Computed values

compound, space group, system, functional, remark, result, measured
orthorhombic Ge3 Se2 Sn2 Te3, Imm2, -1.5% uniaxial strain along [001], PBEsol, -, average volume per atom 26.3 Å³/atom, -
tetragonal Ir1 Pb1 Rh1 Sc3, I4/mmm, -, optB88-vdW, doubtful: it includes the strain energy of another functional's geometry, formation energy per atom -0.87 eV atom⁻¹, -
BaSrCuP2, Cmc21, -, r2SCAN, -, "theoretical density 4.276 g/cc; mean NN distance 2.638 angstrom; lattice constant a 4.141 angstrom; lattice parameter b 17.63 angstrom; unit cell dimension c 7.458 angstrom; ⟨dNN⟩ (Cu site, 4-fold coordination) 2.553 angstrom", -
KBaHgBi, F-43m, -, HSE06, -, formation energy per atom -0.70 eV atom⁻¹, -
Sr3MnO, Pm-3m, -, vdW-DF2, -, average volume per atom 29.4 Å³/atom, -
tetragonal C2 Co1 Ir1 Ni4 Zn2, I4/mmm, -, PBEsol, without LO-TO splitting, ω_max(Γ) 874 1/cm, -
fcc cobalt, -, -2% uniaxial strain along [001], HISS, -, net magnetization 1.76 μB per atom, "unstrained Co (fcc, Fm-3m): saturation moment per atom 1.7 μB (bulk phase value)"
tetragonal Cr1 O6 Re1, P4/mmm, -, CHGNet 0.3.0 (machine-learned potential), without LO-TO splitting, ω_max(Γ) 726 1/cm, -
C4Cl3CoO4Pb, R3, -, r2SCAN+D3(BJ), -, formation energy per atom -0.79 eV atom⁻¹, -
TiW2Al5, P4/mmm, +1% uniaxial strain along [110], r2SCAN, -, density of electronic states g(E) within roughly 0.2 eV on either side of the Fermi level 0.558 states/eV per atom; total energy per atom referenced to zero strain 1.183 meV/atom; uniaxial normal stress (compression negative) 2.591 GPa, -
W3ReO12, Cm, -, PET-OMAD-S (machine-learned potential), without LO-TO splitting, ω_max(Γ) 1003 1/cm, -
rhombohedral Co1 La2 O12 Pb1 Sr1 Te2, R3, on the lattice of BaSrLa2CoTe2O12, r2SCAN+rVV10, -, net magnetization 0.16 μB per atom, -